## the gas-phase reaction CH3NH2 → CH3 + NH2
optB88-vdW//PBE0-D3(BJ) results
enthalpy change for the reaction at 298 K: 345.5 kJ mol⁻¹

## amorphous In-Ga-Zn-O (In:Ga:Zn = 2:1:1), O atom (bonded to 1 Ga and 3 Zn; 2.82 Å from the defect) at interstitial H (charge -1; as H on metal; nearest metals Ga at 1.7 Å, Ga at 1.7 Å, Ga at 2.8 Å, Ga at 3.1 Å and Zn at 3.3 Å)
r2SCAN results
remark: such values missed their lab check; a learned potential made the glass; usually not the lowest form at this charge; the sign means little, as η is near 1
¹⁷O C_Q: 2.25 MHz
quadrupole asymmetry parameter η: 0.94

## In–Ir pair (neutral atoms, isolated), lowest-energy state found, separate α and β spatial orbitals
scalar-relativistic ωB97M-V results
remark: unlike r2SCAN's
net number of unpaired electrons at 0.45 Å: 2

## H2NCH2CH2NH2-assisted aqueous reaction Si(OH)3-N(SiH3)2 + H2O (Si–N cleavage, silicon nitride cluster model), associative pathway, 3 additional explicit waters, etchant concentration 1 mol/L
PBE0-D3(BJ)/SMD//B3LYP-D4 results
remark: this method missed its lab check
free energy of the pre-reaction complex with respect to the isolated reactants at 25 °C: -4.5 kJ mol⁻¹
Gibbs energy of activation for TS1 measured from the separated reactants (Si-O formation and H transfer, 25 °C): 55.6 kJ mol⁻¹
free energy of intermediate 1 (adduct) at 25 °C with respect to the separated reactants: 35.1 kJ mol⁻¹
Gibbs free energy of the second transition state (H transfer) relative to the separated reactants at 25 °C: 59.3 kJ mol⁻¹
free energy of intermediate 2 (an adduct) with respect to the isolated reactants at 25 °C: 55.6 kJ mol⁻¹
product-complex free energy at 25 °C, referenced to the free reactants: -29.2 kJ mol⁻¹

## gaseous AlH2(NiPr2)⁺, doublet, cation of: (diisopropylamido)dihydridoaluminium
ωB97X-D3(BJ) results
net Hirshfeld charge on the Al atom: 0.57 e
Hirshfeld charge per terminal H on the central Al atom: -0.12 e
Hirshfeld charge on the diisopropylamido ligand: 0.67 e
Al Hirshfeld spin population: 0.03
Hirshfeld spin population ρ_spin of each single-atom H substituent on the central Al: 0.01
Hirshfeld spin population on the diisopropylamido ligand: 0.94

## clean Si(001)-2×1, reaction SiH2(g) → SiH2* (addition to dangling bonds; the Si atom bridges the two sites) at neighbouring atoms of two dimers in one row (bare Ge and bare Ge), 2.36 nm² cell
rev-vdW-DF2//r²SCAN+rVV10 results
remark: not checked against measurements; a state with two lone dangling bonds may have a lower, spin-polarized form; a structure isn't fully relaxed
reaction energy with the separated reactants as the zero of energy, to the product: -2.63 eV

## gas-phase reaction Mo(iPr-amd)3 + NH3 → Mo(NH2)(iPr-amd)2 + HiPr-amd, iPr-amd: N,N'-diisopropylacetamidinato
PBE0-D3(BJ) results
remark: not checked against measurements; a ground state's spin is unsure
ΔH(298 K) of reaction: 108.3 kJ mol⁻¹
reaction entropy at 298 K and 1 bar: 87 J/(mol K)

## underdense amorphous InGaZnO4 of density 5.53 g/cm³, O atom (neighbours Ga at 1.84 Å (which has 4 O), Zn at 1.85 Å (4 O), Zn at 1.96 Å (4 O); H at 2.24 Å; 2.24 Å from the defect) at interstitial H (charge 0; as H on metal; nearest metals Zn at 1.7 Å, Zn at 1.7 Å, Ga at 3.0 Å, Zn at 3.3 Å and In at 3.4 Å)
r2SCAN results
remark: a learned potential made the glass; the structure isn't a minimum in HSE06; this form is never the stable one in HSE06
one-third of the trace of the ¹⁷O hyperfine tensor: -62.0 MHz
principal value of A(¹⁷O) with the smallest magnitude: -39.0 MHz
intermediate-magnitude principal component of the oxygen-17 hyperfine interaction: -39.0 MHz
largest-magnitude principal value of the ¹⁷O hyperfine tensor: -108 MHz

## zinc-blende gallium(III) arsenide (F-43m, #216), Bi-for-Ga substitution, uncharged
HSE06 results
remark: from a small supercell, whose images affect the defect strongly
isotropic on-site force constant of Bi: 9.8 eV/Å²

## a single Nb adatom on monolayer MoS2, unreacted with the surface
r²SCAN+rVV10 results
remark: this method missed its lab check
energy released on adsorbing a free atom from vacuum (positive if exothermic): 2.63 eV

## N2H4 on the bare ruthenium (0001) surface, associative (non-dissociative) adsorption at 0.99 nm⁻²
r²SCAN+rVV10 results
shortest N_ads–Ru_surf bond distance: 2.19 angstrom
largest Δd(N-N) on adsorption: 0.035 angstrom
maximum change in N–H bond length upon adsorption: 0.008 angstrom

## Si(100)-(2×1), with one H on each dimer atom, carrying the product of Si-H* + MoCl5 → Si-MoCl4* + HCl, reaction MoCl4* + H2 → MoHCl3* + HCl, 1.18 nm² cell
HSE06-D3(BJ)//r²SCAN+rVV10 with a CCSD(T) cluster correction results
remark: not checked against measurements
apparent activation energy relative to the separated reactants: 0.81 eV
reaction energy from the separated reactants to the adsorbed products: 0.53 eV
reaction energy including product desorption, relative to the separated reactants: 0.72 eV
energy cost of desorbing the volatile by-product: 0.19 eV

## ZrCo2Si2 (I4/mmm, #139)
RPBE results
lattice parameter along the a axis: 3.767 angstrom
lattice constant c: 9.7318 angstrom

## aqueous silicon nitride etch step in which water breaks the Si-N bond of the model cluster Si(OH)3-NHSiH3 with the help of F⁻, extra explicit H2O: 3, etchant: 1 mol/L, pathway: direct, no adduct
PBE0-D3(BJ)/SMD//B3LYP-D4 results
remark: this method missed its lab check
free energy of the pre-reaction complex with respect to the isolated reactants at 25 °C: 4.9 kJ mol⁻¹
Gibbs free energy of the transition state (Si–O formation, Si–N cleavage and H transfer) relative to the separated reactants at 25 °C: 75.6 kJ mol⁻¹
product-complex free energy at 25 °C, referenced to the free reactants: -19.6 kJ mol⁻¹

## CO adsorbed on a (111) rhodium surface already carrying 6.0 CO per square nanometer, 1.01 nm² of surface per periodic cell
rev-vdW-DF2 results
net charge of the adsorbed species by Bader analysis: -0.05 e
work-function difference between the surface with and without the adsorbate: 0.00 eV
highest harmonic vibrational frequency of the adsorbate: 2025 cm-1

## O/Al(110) with 4.4 O atoms nm⁻² adsorbed on the originally clean surface, reaction O(g) → O(surface), simulation cell with a 0.90 nm² cross-section parallel to the surface
r²SCAN+rVV10 results
remark: this method missed its lab check; a rebuilt layer, which a real surface needn't reach
integral reaction energy at this coverage, averaged from zero coverage: -7.40 eV